Q: What does HSE06 hybrid DFT give for a Si atom (bonded to 1 F at 1.57 Å and 3 O at 1.61 to 1.62 Å; bonded to the added F; 3.4 Å into the amorphous SiO2 from the interface) at a Si dangling bond (backed by three O) with added F (charge 0; 2.6 Å into the amorphous SiO2 from the interface) in a stack of SiO2 on (001) silicon (model 4) (remark: one small model of the interface)?
A: The intrinsic-atomic-orbital (IAO) charge of Si (ground state) is 1.90 e.

Task: estimate the HSE06 hybrid DFT result for a Si atom (bonded to 3 O at 1.58 to 1.59 Å and 1 F at 1.69 Å; bonded to the added F; 2.6 Å into the amorphous SiO2 from the interface at the Si face (0001) of 4H-SiC) at an O vacancy with added F (charge +1; 0.9 Å into the amorphous SiO2 from the interface at the Si face (0001) of 4H-SiC) in a stack of SiO2 on polar 4H-SiC surfaces (remark: one small model of the interface).
Answer: intrinsic-atomic-orbital (IAO) charge of Si (ground state) 1.88 e